Simulation summary

compound; symmetry; case; method; remark; result
β-BeO; -; +3% (100) biaxial strain; HSE06 hybrid DFT; -; electron effective mass 0.55 m₀
ZnN₆; C2; +0.8% (010) biaxial strain; HSE06 hybrid DFT; -; cell volume per atom 15.0 Å³ per atom
Pd₃Sn; Fm3̄m; -; r2SCAN meta-GGA; doubtful: the cell is unstable against strain in DFT; "elastic tensor component C11 156.0 GPa; elastic tensor component C12 173.7 GPa; elastic tensor component C44 80.01 GPa"
LiS; P6₃/mmc; +3% (0001) biaxial strain; TPSS; -; harmonic average of the effective mass of holes over crystal directions 0.907 m₀
LiLaO₂; R3̄m; -; DFT (PBEsol); -; electron effective mass 1.53 m₀
La₃FeAl₂O₉; Cmmm; uniaxial strain ε = -0.8% along [010]; AM05; -; magnetic moment per atom 0.28 μB per atom
HfPdPb; Pnma; -; DFT (PBEsol); -; average DOS within approximately ±0.4 eV of the Fermi level 0.538 states/eV per atom
MgZnSnO₄; Cm; -; MACE-MPA-0+D3(BJ) (machine-learned potential); without LO-TO splitting; maximum zone-center phonon frequency (no LO-TO splitting) 674 cm^-1